Computed values

Calculations on the (001) surface of K2NiF4 (I4/mmm) (6.5 Å film) with LDA+U+SOC (remark: not the ground state) yield an electron affinity (EA) of 1.9 eV.

With r²SCAN, we obtain for the (100) surface of Cu2Ge3O8 (C2/m) (9.6 Å film) (remark: not the ground state) an electron affinity (EA) of 5.9 eV.